[GFN1-xTB (tight binding)] tantalum niobium tungsten selenide (TaNbW2Se8) (Pmm2, #25), (010) biaxial strain, ε = -1.2%: cell volume per atom = 18 Å3/atom